hydrogenated amorphous silicon carbonitride (a-SiCN:H, 21 at.% H, Si46N32C26H28 cell), reaction Si-H + HBr → Si-Br + H2 of one molecule with one Si-H bond, evaluated at one typical 1.5 Å bond, with the attacked Si centre forming one Si–H bond (1.50 Å) and three Si–C bonds (1.82, 1.84, 1.88 Å), and the displaced H linked to 1 Si by r2SCAN+rVV10 (remark: barely checked against measurements; the glass is a bond-switching model; other bonds change too; this glass's gap and easiest reactions may be those of defects; probably about 0.2 eV too low, to judge by coupled cluster on molecules) → transition-state energy relative to the gas-phase molecule and pristine glass 1.43 eV, barrier to reaction from the molecule's energetically most favourable state beside the bond 0.40 eV
O-vacancy defect close to the Al2O3-on-GaAs(001) interface (GaAs termination: As), 2.2 Å inside the amorphous Al2O3 layer from interface 1, the top As-terminated (001) GaAs face, 4 Al neighbours bonded by r2SCAN (remark: one site in one model; a nearby site is lower; a lower state of another sort isn't counted; includes a wider rearrangement of the stack; not converged with the cell's size; a lower structure may be missing; the same calculation in HSE06 missed its lab check) → Et − Ev (+2/0), GaAs 0.08 eV
reaction Ti(CH3CH(CH3)O)2* + H* → Ti(CH3CH(CH3)O)* + CH3CH(CH3)OH* on Si/Ti-terminated C54-TiSi2(131) (axes a < b < c) by harmonic transition-state theory on RPBE//rev-vdW-DF2 (remark: no saddle was found on the path) → log10 of the forward rate constant in s⁻¹ at 200 °C, per site at unit coverages -8.5, log10 of the forward rate constant in s⁻¹ at 300 °C, per site at unit coverages -4.6, log10 of the forward rate constant in s⁻¹ at 400 °C, per site at unit coverages -1.8, log10 of the reverse rate coefficient in s⁻¹ per surface site at 300 °C, for unit coverages of the reacting species 8.4
Ge(111), with one H on each top Ge atom, etch step (*Ge)SiH2(OH) + HF(g) + H2O(g) → *GeH + H2O(g) + SiH2F(OH)(g) (HF breaking the last Si-Ge back bond, with H2O as the proton's relay), 1.25 nm² cell by transition-state theory on r2SCAN+rVV10 (remark: this method missed its lab check on barriers) → log₁₀[k(25 °C)/s⁻¹] for reaction from the adsorbed complex -5.7, log₁₀[k(250 °C)/s⁻¹] for reaction from the adsorbed complex 1.0, log₁₀[k(600 °C)/s⁻¹] for reaction from the adsorbed complex 4.5
TiN/o-HfO2/TiN stack in short circuit ((001)-oriented Pca2_1 film, Ti-terminated (111) electrodes), 8 cation planes thick, rock-salt TiN strained to fit the film, abrupt single-domain model, polarization counted from cubic fluorite, polarized from bottom to top, with one O moved from the film's outermost layer into the electrode at the bottom interface, one per 79 Å², neutral cell by r2SCAN+rVV10 (remark: not checked against measurements; an electrode reconstructed; the defect may be spread over several sites) → shortest vacancy–Ti distance after geometry optimization 1.86 angstrom, shortest vacancy–O distance after geometry optimization 2.40 angstrom, shortest vacancy–Hf distance after geometry optimization 2.33 angstrom, relaxed distance from the displaced O to its nearest Ti neighbor 2.11 angstrom, distance from the moved O to the nearest O (after relaxation) 2.82 Å
H3PO4-induced splitting of Si(CH3)2(NH2)-NHSiH3 (SiCN model cluster) at its Si–N bond with H3O⁺ as co-reactant under aqueous conditions, explicit solvation by 3 extra waters, 1 molar etchant in preassociated form, associative channel by ωB97M-V/SMD//B3LYP-D4 (remark: this method missed its lab check; the vibrations don't confirm a saddle) → electronic energy ΔE of the first TS (formation of the silicon-oxygen bond) with the isolated reactants as zero -95.4 kJ mol⁻¹
originally adsorbate-free Si(111) in the (2×2) adatom/rest-atom reconstruction, with 1.3 Br nm⁻² added by adsorption, removal of one surface atom as SiBr(g), periodic surface cell, 1.53 nm² in area by r2SCAN+rVV10 (remark: not checked against measurements; an upper bound) → removal energy at the easiest site found, with any ligands taken from the surface 6.11 eV
α-quartz GeO2, pair made of an Al substitutional on Ge and the H interstitial (Al_Ge–H_i), charge state +1, total spin 1/2, approximate point group C1 by HSE06 (remark: HSE06, which gave the structure, may spread the hole too far) → total spin population on the Al atoms -0.01 electrons, total spin population on the Ge atoms -0.01 electrons, total spin population on the H atoms 0.00 electrons, total spin population on the O atoms 1.03 electrons
clean Ir(111), band of the O-H stretch of OH bonded to two Ir (one mode per cell) at the reacting site before the step OH* → O* + H* (earlier: OH is adsorbed alone), computational cell 1.0 nm² in area by PBEsol → d_avg of the bonds involved in the stretching mode 0.984 angstrom
chlorine-on-oxygen substitutional defect in amorphous indium-gallium-zinc oxide (In:Ga:Zn molar ratio of 2:3:1) by HISS (remark: a learned potential made the glass; not checked against measurements; the sites that gave a value needn't be typical) → standard deviation over sites of the Fermi level, counted upwards from the conduction band minimum, at which the ion takes two electrons and parts into a neutral O vacancy and a distant ion (charge +1) 0.46 eV
amorphous Ga2O3, O atom (neighbours Ga at 1.83 Å (which has 5 O), Ga at 1.92 Å (5 O), Ga at 1.93 Å (5 O); 2.35 Å from the defect) at interstitial H (charge -1; as H on metal; nearest metals Ga at 1.6 Å, Ga at 2.0 Å, Ga at 2.7 Å, Ga at 2.9 Å and Ga at 2.9 Å) by LAK on r2SCAN geometries (remark: such values missed their lab check; a learned potential made the glass; usually not the lowest form at this charge) → oxygen-17 quadrupolar coupling C_Q 5.08 MHz, η (EFG) 0.14
the first transition state in the aqueous cleavage of the Sc-O bond of ScCl2(H2O)-OSc(OH)2(H2O) (a cluster model of Sc2O3) by H2O2 (keeping its O-O bond), 3 further explicit waters, etchant at 1 mol/L, a path on which the metal first binds the new group; at this point: Sc-O forms by B3LYP-D4/C-PCM → r(Sc–O_leaving) 2.130 angstrom, magnitude of the imaginary wavenumber 117 cm^-1, length of the forming Sc–O bond 2.766 angstrom, angle between the forming bond and the leaving-group bond 69 degrees
B2Ti [P6/mmm], AlB2-type crystal, [2-1-10] shear loading on (0001), cell otherwise free to relax by RPBE → τ_true at shear strain γ = 1.4% 3.45 GPa, τ_true at shear strain γ = 3.5% 8.56 GPa, τ_true at shear strain γ = 7% 16.7 GPa, τ_true at shear strain γ = 10.5% 24.1 GPa, τ_true at shear strain γ = 14% 30.4 GPa, τ_true at shear strain γ = 17.5% 35.4 GPa
ZrSiO4 [I41/amd], P on Si's site next to P on Si's site, charge +1, spin 1/2, about Cs symmetry, nucleus: P with 4 O at 1.53 to 1.55 Å, part of the defect, 3.02 Å from the atom with the most spin by r2SCAN on HSE06 geometries (remark: this charge is never the stable one; the isotropic part lacks core polarization) → A_iso(³¹P) 0.48 MHz, ³¹P dipolar HFC A_dip (A∥ = A_iso + 2A_dip) 0.64 MHz
SiO2/4H-SiC structure (polar faces) after nitridation, C atom (bonded to 1 H at 1.11 Å and 3 Si at 1.84 to 1.88 Å; bonded to the added H; 1.1 Å into the 4H-SiC from the interface at the C face (000-1) of 4H-SiC) at interstitial H (charge -1; 2.1 Å into the 4H-SiC from the interface at the C face (000-1) of 4H-SiC) in a stack by HSE06 ΔSCF (remark: atoms' shifts narrowly missed their lab check; one small model of the interface) → C 1s CLS vs. the mean BE inside defect-free 4H-SiC -0.54 eV
CCHCH2CHCCHCH2CO* + O* → CCHCH2CHCCHCHCO* + OH* step on the (111) surface of Pt by harmonic transition-state theory on r2SCAN+rVV10//rev-vdW-DF2 (remark: the same calculation in rev-vdW-DF2 missed its lab check on barriers) → log10 of the forward rate constant in s⁻¹ at 200 °C, per site at unit coverages -0.6, log10 of the forward rate constant in s⁻¹ at 300 °C, per site at unit coverages 1.8, log10 of the forward rate constant in s⁻¹ at 400 °C, per site at unit coverages 3.5, log10 of the reverse rate coefficient in s⁻¹ per surface site at 300 °C, for unit coverages of the reacting species 0.4
Si30B8O72 model of borosilicate glass with four B for every 15 Si, one NH3 molecule, at one cell's bottleneck, in a ring of 7 Si, 1 B and 8 O atoms, centred 2.19 Å from the nearest atom of the undisturbed glass, closest contact H to O 2.04 Å by r2SCAN on r2SCAN+rVV10 geometries (remark: not checked against measurements; the glass is a bond-switching model; a lower path may be missing) → permeation activation energy EP (maximum along the most favorable pathway through the glass, measured from the free gas) 1.07 eV, percolation barrier for diffusion through the glass, measured from the deepest site 1.92 eV
added Ni atom in a-Si:H (H content 10 at.%), charge state 0, averaged over cells by r2SCAN+rVV10 on r2SCAN geometries (remark: not checked against measurements; a learned potential made the glass; a saddle is unconfirmed) → ΔE‡ for 10 Å migration from the lowest-energy site 1.22 eV
Ga vacancy near the interface between SiO2 and GaN(1-100), in GaN, 1.5 Å from interface 2, bonded to 4 N atoms by HSE06 (remark: one site in one model; this method missed its lab check) → vertical charge transition level above the GaN VBM (charge -1 → -2) 2.62 eV, lattice relaxation energy following the vertical -1 → -2 transition 0.88 eV, vertical charge transition level above the GaN VBM (charge -2 → -1) 1.20 eV, lattice relaxation energy following the vertical -2 → -1 transition 0.55 eV, ΔQ (-1/-2) 1.9 amu^½ Å
the gas-phase silylation Ni(tmeda)Cl2 + SiH2Cl2 → Ni(SiHCl2)(tmeda)Cl + HCl, tmeda: tetramethylethylenediamine by transition-state theory with Eckart tunneling on PW6B95-D3(BJ)//ωB97X-D3(BJ) (ωB97X-V for some structures) (remark: not checked against measurements; needs a change of spin, so may be far slower) → log10 k_HPL (triplet pathway, T = 100 °C, k in cm³/molecule/s) -32.3, log10 k_HPL (triplet pathway, T = 200 °C, k in cm³/molecule/s) -28.8, log10 k_HPL (triplet pathway, T = 300 °C, k in cm³/molecule/s) -26.4, log10 k_HPL (triplet pathway, T = 400 °C, k in cm³/molecule/s) -24.8
zinc-blende SZn, Zn-vacancy-assisted migration of Zn-site Cu, path: the lowest for long-range travel, charge -2 by r2SCAN (remark: a rival form or path lies close; a doubtful electronic state; it may have changed its form; not checked against measurements) → Em at -2% biaxial (001) in-plane strain, most favourable orientation 1.071 eV
cubic O3Y2, pair made of a Ca substitutional on Y and a Hf substitutional on Y (Ca_Y–Hf_Y), charge -1, spin 1/2, on the Y site with 6 O at a mean 2.28 Å and the Y site with 6 O at a mean 2.28 Å, about C1 symmetry, nucleus: Y with 6 O at 2.24 to 2.38 Å, 3.79 Å from the atom with the most spin by PBEsol on HSE06 geometries → atomic spin population (Voronoi partitioning) 0.118 electrons
addition reaction OsO4 + GeH4 → OsO2(GeH3O)(OH) in the gas phase by ωB97X-D3(BJ) → entropy change of the reaction at 298 K and 1 bar -113.6 J/(mol K), ZPE contribution to the enthalpy of reaction 15.5 kJ mol⁻¹
Ni3Si [Pm-3m], Cd on Ni's site by r2SCAN → QTAIM atomic charge q(Cd) 0.16 e, μ(Cd) 0 Bohr magnetons, relaxation volume 9.8 Å3, closest Cd-Ni contact 2.51 angstrom, closest Cd-Si contact 2.64 angstrom